## CrNbVO6 [P42nm], double counting: following, kelvin: 600
PBEsol+DMFT at 600 K results
magnetic ions' share of the states at the poorer edge of that gap: 77 %

## spinel CdCr2O4 [Fd-3m]
PBEsol+DMFT at 600 K results
magnetic ions' share of the states at the poorer edge of that gap: 82 %